pyrochlore-type scandium pyrosilicate by DD-r2SCANH → calculated bandgap 6.75 eV